First-principles data

r2SCAN+rVV10 run on Cu2PdGeSe4 [I-42m] finished: mean density of states in a window of roughly ±0.4 eV centred on E_F = 0.556 states/eV per atom
HSE06 run on Hf3Ru4Al [R-3m], point defect Va_Ru⁰ (8-fold site), 32-site supercell, all Δμ = 0 relative to the elemental phases (remark: doubtful: it includes the strain energy of another functional's geometry) finished: formation enthalpy = 2.70 eV